Task: estimate the r²SCAN result for Mg3Ag7In2 in I4/mmm.
Answer: enthalpy of formation -0.15 eV per atom

Task: estimate the r²SCAN result for monoclinic Tb$_{18}$DyOs$_{35}$Si$_{36}$ in C2, no. 5.
Answer: enthalpy of formation -0.77 eV per atom

Task: estimate the r²SCAN result for hexagonal La$_5$Pb$_3$C in P6$_3$/mcm, no. 193.
Answer: enthalpy of formation -0.70 eV per atom

Q: What does r²SCAN give for monoclinic Ca$_7$ZnZr$_{12}$O$_{32}$ in Cm, no. 8?
A: The enthalpy of formation is -3.48 eV per atom.

Q: What does optB86b-vdW give for monoclinic Ag$_2$HgI$_2$ in C2/m, no. 12?
A: The enthalpy of formation is -0.11 eV per atom.

Task: estimate the r²SCAN result for orthorhombic CsAgCO$_3$ in Ibca, no. 73.
Answer: enthalpy of formation -1.40 eV per atom

Task: estimate the r²SCAN result for hexagonal Ta$_5$P$_6$ in P6$_3$/mcm, no. 193 (no spin).
Answer: enthalpy of formation -0.62 eV per atom

Task: estimate the r²SCAN+rVV10 result for CeB4 in P4/mbm.
Answer: enthalpy of formation -0.67 eV per atom

Q: What does r²SCAN+rVV10 give for orthorhombic Y$_3$SiN$_2$ in Pmmn, no. 59?
A: The enthalpy of formation is -1.53 eV per atom.

Q: What does r²SCAN+rVV10 give for monoclinic LaYSc$_2$Te$_6$ in P2$_1$/c, no. 14?
A: The enthalpy of formation is -1.59 eV per atom.

Task: estimate the r²SCANh result for PbMg15Se8S8 in Fmm2.
Answer: enthalpy of formation -1.50 eV per atom

Task: estimate the r²SCAN result for cubic LaPt$_3$ in Pm$\bar{3}$m, no. 221.
Answer: enthalpy of formation -0.88 eV per atom

Task: estimate the r²SCAN+rVV10 result for Ti2NiRhSb2 in R3m.
Answer: enthalpy of formation -0.72 eV per atom

Task: estimate the HSE result for La2SnO5 in Pnma.
Answer: enthalpy of formation -2.88 eV per atom

Task: estimate the r²SCAN result for Co3GaSn2 in P6/mmm.
Answer: enthalpy of formation 0.01 eV per atom

Q: What does r²SCAN+rVV10 give for hexagonal Sc$_5$CuIn$_3$ in P6$_3$/mcm, no. 193?
A: The enthalpy of formation is -0.45 eV per atom.

Task: estimate the r²SCAN result for hexagonal Cr$_{47}$C$_{48}$As in P$\bar{6}$2m, no. 189.
Answer: enthalpy of formation 0.14 eV per atom

Task: estimate the r²SCAN result for K6Zn4O6(O2) in P-1.
Answer: enthalpy of formation -1.38 eV per atom

Q: What does r²SCAN give for hexagonal Gd$_2$Co$_7$B$_3$ in P6/mmm, no. 191?
A: The enthalpy of formation is -0.29 eV per atom.

Task: estimate the r²SCAN result for orthorhombic Gd$_3$AlO$_6$ in Cmc2$_1$, no. 36.
Answer: enthalpy of formation -3.65 eV per atom

Q: What does HSE give for orthorhombic Na$_2$GeO$_3$ (sodium metagermanate) in Cmc2$_1$, no. 36?
A: The enthalpy of formation is -1.83 eV per atom.

Task: estimate the r²SCAN result for Ti3Al2 in R-3m.
Answer: enthalpy of formation -0.35 eV per atom

Q: What does r²SCAN give for RbNa2NbO4 in I-42m?
A: The enthalpy of formation is -2.39 eV per atom.

Q: What does r²SCAN give for Ba3Zr2S7 in I4/mmm?
A: The enthalpy of formation is -2.19 eV per atom.